According to r²SCAN with semicore states, an O atom (bonded to 2 Ga and 1 Zn at 1.86 to 1.95 Å) in underdense amorphous InGaZnO4 of density 5.53 g/cm³ (defect-free, melt-quenched sample 6) (remark: such values missed their lab check; a learned potential made the glass) has a ¹⁷O quadrupole coupling constant (C_Q) of 4.67 MHz.